DFT results

Q: What does r²SCAN+rVV10 give for C2H2 adsorbed on α-cristobalite SiO2(101) with 4.9 × 10¹⁴ single silanols per cm² (coverage 0.61 × 10¹⁴ cm⁻², molecular state) (remark: at best metastable, as a reacted form is lower in r2SCAN+rVV10; some Bader basins are ill defined)?
A: The adsorbate charge state from Bader charge analysis (net charge, electron gain negative) is 0.04 e.

Task: estimate the rev-vdW-DF2 result for N/Ti-terminated TiN(100) with adsorbed Ti(HI)NI2 (remark: a bond is so stretched that an adsorbate may be little more than its pieces).
Answer: sum of net atomic Bader charges over the adsorbate -0.70 e, work function shift on adsorption at 1 adsorbate per 1.07 nm² 0.91 eV and highest harmonic wavenumber of the adsorbate 2050 cm-1

Task: estimate the rev-vdW-DF2 result for CH2CNHCH2_ads on rhodium (111).
Answer: sum of net atomic Bader charges over the adsorbate -0.22 e, work function shift on adsorption at 1 adsorbate per 1.01 nm² -0.97 eV and highest harmonic wavenumber of the adsorbate 3301 cm-1

Q: What does r²SCAN+rVV10 give for CH3 adsorbed on Si(100)-(2×1), with one H on each dimer atom (coverage 0.85 per nm², intact) (remark: at best metastable, as a reacted form is lower in r2SCAN+rVV10; a bond of the surface opens; some Bader basins are ill defined)?
A: The adsorbate charge state from Bader charge analysis (net charge, electron gain negative) is -0.69 e.

Task: estimate the r²SCAN+rVV10 result for SiH3Cl adsorbate on a fluorinated α-Al2O3(0001) slab, 15.3 bridging F atoms/nm² (coverage 0.73 × 10¹⁴ cm⁻², molecular state).
Answer: adsorbate charge state from Bader charge analysis (net charge, electron gain negative) 0.02 e and vacuum energy level shift on adsorption -0.03 eV

Task: estimate the r²SCAN+rVV10 result for adsorbed SiBr4 on hydroxylated anatase-TiO2(001), 4.7 terminal OH/nm² (coverage 0.78 × 10¹⁴ cm⁻², molecular state) (remark: the real surface's reconstruction is left out).
Answer: adsorbate charge state from Bader charge analysis (net charge, electron gain negative) 0.24 e and vacuum energy level shift on adsorption 0.15 eV

Q: What does r²SCAN+rVV10 give for Zr(NMe2)4 adsorbed on bare InP(110) (coverage 0.68 per nm², intact)?
A: The adsorbate charge state from Bader charge analysis (net charge, electron gain negative) is 0.13 e and the vacuum energy level shift on adsorption is -1.04 eV.

Q: What does rev-vdW-DF2 give for CHC adsorbed on Ru(0001) already carrying 5.9 I adatoms per square nanometre (supercell area of 1.02 nm²)?
A: The sum of net atomic Bader charges over the adsorbate is -0.72 e, the change in surface work function after adsorption is 0.13 eV and the highest harmonic wavenumber of the adsorbate is 3044 cm-1.

Q: What does r²SCAN+rVV10 give for HCOOH on amorphous Si3N4 (4.3 NH2 and 4.3 NH per nm²) (coverage 0.86 × 10¹⁴ cm⁻², molecular state) (remark: one small patch, and a learned potential made the glass; the surface is metastable, as it has a lower form)?
A: The adsorbate charge state from Bader charge analysis (net charge, electron gain negative) is -0.11 e and the vacuum energy level shift on adsorption is 0.56 eV.

Task: estimate the rev-vdW-DF2 result for Mo(PF)F_ads on molybdenum (110).
Answer: sum of net atomic Bader charges over the adsorbate -0.98 e, work function shift on adsorption at 1 adsorbate per 1.12 nm² 0.14 eV and highest harmonic wavenumber of the adsorbate 693 cm-1

Q: What does rev-vdW-DF2 give for MoH2 adsorbed on Si-terminated Mo5Si3(110)?
A: The sum of net atomic Bader charges over the adsorbate is -0.43 e, the work function shift on adsorption at 1 adsorbate per 1.01 nm² is -0.33 eV and the highest harmonic wavenumber of the adsorbate is 1308 cm-1.

Q: What does rev-vdW-DF2 give for Si-terminated IrSi(011) slab (axes b < a < c) carrying adsorbed N(CH3)2?
A: The sum of net atomic Bader charges over the adsorbate is -0.67 e, the work function shift on adsorption at 1 adsorbate per 1.57 nm² is -0.32 eV and the highest harmonic wavenumber of the adsorbate is 3001 cm-1.